Si(100) (2×1) reconstructed surface with every dimer atom capped by one Cl, reaction Cl* + BuSH → SBu* + HCl (BuSH = butanethiol), supercell area of 1.18 nm² / r2SCAN+rVV10 / length of the new S-Si bond in the product: 2.11 Å